| crystal | space group | case | measured | functional | remark | result |
|---|---|---|---|---|---|---|
| CsUAgSe3 (cesium uranium silver selenide) | #63 | - | - | DFT-HSE06 | - | net magnetic moment 0.33 μB/atom |
| ordered Ta0.25Nb0.75As0.125P0.875 | #38 | neutral vacancy on the Nb sublattice (site 4 of 4), 32-atom cell | - | DFT-HSE06 | - | computed gap between filled and empty levels 0.000 eV |
| aluminum sulfide | #109 | neutral Al-on-S antisite defect (2-fold site), 40-atom cell | undoped Al2S3 (wurtzite): band gap = 4.1 eV (298 K) | DFT-HSE06 | - | computed widest gap near the Fermi level 1.689 eV; computed gap between filled and empty levels 1.689 eV; net spin moment of the cell 1 μB; largest spin moment on one atom 0.276 μB |
| HgP2 (mercury phosphide) | #8 | Te substituting for P (site 2 of 2), 1 in 24 | - | DFT (LDA) | doubtful: it includes the strain energy of another functional's geometry | substitution energy 1.12 eV |